First-principles data

formula & space group & functional & calculated band gap [eV] \\
\hline
monoclinic Hf2 S3 Se5 Sn2 & Cm & rVV10 & 0.6 \\